Computed values

PtBr2Cl2 in Cmmm by HSE06 => calculated electronic band gap 1.6 eV
ScCo4Cu in F-43m by HSE06 => calculated electronic band gap 0.0 eV